First-principles data

Al3InP4 (P-43m) was studied in SevenNet-0 (machine-learned potential), where its bulk elastic modulus equals 81 GPa.

Within PBEsol, Hg4SeTe3 (P-43m) is found to have a V/N of 33.2 Å3/atom.

Be2Si2TaY (P-3m1) was studied in PBEsol, where its V/N equals 14.5 Å3/atom.

Within PBEsol+D3(BJ), the neutral v_Ga defect in rock-salt gallium nitride (32-atom cell) (remark: doubtful: the moment doesn't fit the electron count, so bands are partly filled on this k-mesh) is found to have a total magnetic moment per cell of 1.413 Bohr magnetons and a max. atomic spin moment ms of 0.049 Bohr magnetons.

Within PBEsol, the (010) facet of Al3NiRu2 (Cmmm) (6.2 Å film) is found to have a workfunction of 4.87 eV.

Within PBE, ZnCd7S4Se3Te (Pm) is found to have a directionally averaged hole effective mass (harmonic mean) of 0.219 m_e and a mixing energy relative to Cd8S4Se3Te and Zn8S4Se3Te in the Pm structure of -3.514 meV per atom.

A sheet of yttrium chloride (C2/m) (2 layers) was studied in vdW-DF-cx, where its calculated minimum vertical band gap equals 4.720 eV.

Within revPBE+D3(BJ), Ca5O6Zn (P2/m) is found to have a V/N of 13.2 Å3/atom.

SnGeSi2O8 (C2) was studied in PBE+D3(BJ), where its enthalpy of formation equals -2.04 eV/atom.

Within optB86b-vdW, the (11-20) facet of AlGaNP (P3m1) (3.5 Å film) is found to have a calculated minimum vertical band gap of 2.473 eV.

A neutral Al vacancy in ScAlN2 (R-3m) (28-atom cell, from the pure elements) was studied in PBE, where its formation energy E_f equals 7.54 eV.

Within r2SCAN, the (11-20) facet of HfMoN2 (P-6m2) (6.0 Å film) (remark: doubtful: it includes the strain energy of another functional's geometry) is found to have a γ_surf of 1.75 J/m².

The (100) facet of magnesium orthostannate (Pbam) (10.4 Å film) was studied in PBE+D3 (remark: doubtful: it includes the strain energy of another functional's geometry), where its γ_surf equals 1.84 J/m².

Ga3AsP2 (P4mm) was studied in r2SCAN (remark: doubtful: it includes the strain energy of another functional's geometry), where its enthalpy of formation equals -0.03 eV/atom.

Within LDA, a sheet of SSeTi is found to have a workfunction of 5.72 eV.

Within PBE, the (10-10) facet of AlN3Sc2 (P-3m1) (8.1 Å film) is found to have an EA of 3.12 eV.